Computed values

Ba2Au7Bi [P-4m2] by r2SCAN meta-GGA -> mean imaginary dielectric constant ε₂ due to interband transitions at wavelengths of 800 to 2500 nm 35
C14H8S2 [P21/c] by r²SCAN+rVV10 -> elastic constant C44 8.2 GPa, elastic constant C55 3.1 GPa, elastic constant C66 8.9 GPa, elastic constant C15 6.4 GPa, elastic constant C25 -1.0 GPa, elastic constant C35 -1.0 GPa
Sc5Rh4Ir [P4/mmm], 193Ir Mössbauer spectroscopy by r2SCAN meta-GGA -> Ir isomer shift relative to Ir metal 1.15 mm/s
Ti3Ta [Imm2] by r2SCAN meta-GGA -> absolute value of the spin moment μS at the Ti site (SOC included) 0.38 μB